| Formula | Symmetry | Functional | Remark | Heat of formation [eV atom⁻¹] |
|---|---|---|---|---|
| lanthanum yttrium oxide La<sub>5</sub>YO<sub>9</sub> | #146 | DFT (PBE) | - | -3.41 |
| MoFeSn intermetallic | #194 | SCAN | doubtful: it includes the strain energy of another functional's geometry | 0.24 |
| Sr2AlNbO6 | P4/mmm | DFT-LDA | doubtful: it includes the strain energy of another functional's geometry | -3.46 |
| magnesium cadmium zinc oxide MgCdZn<sub>4</sub>O<sub>6</sub> | #8 | MACE-MPA-0 (machine-learned potential) | - | -1.69 |
| Ga2NP | R3m | DFT-LDA | - | -0.34 |
| VW<sub>3</sub> intermetallic | #65 | PET-OMat-S (machine-learned potential) | - | -0.05 |
| Al<sub>3</sub>AsSe<sub>3</sub> | #160 | DFT (PBEsol) | - | -0.06 |
| W<sub>3</sub>MoGe<sub>2</sub>Si<sub>6</sub> | #12 | SevenNet-l3i5 (machine-learned potential) | - | -0.29 |
| Mn<sub>3</sub>GeO<sub>4</sub> | #8 | DFT (PBE) | doubtful: it includes the strain energy of another functional's geometry | -1.26 |
| InBAsBi | #160 | PET-MAD-S 1.6 (machine-learned potential) | - | 0.22 |
| ordered Sn<sub>0.25</sub>Ge<sub>0.625</sub>Si<sub>0.125</sub> | #160 | DFT (PBEsol) | - | 0.06 |
| yttrium scandium aluminum nitride Y<sub>3</sub>Sc<sub>2</sub>Al<sub>3</sub>N<sub>8</sub> | #8 | PET-OMat-S (machine-learned potential) | - | -1.49 |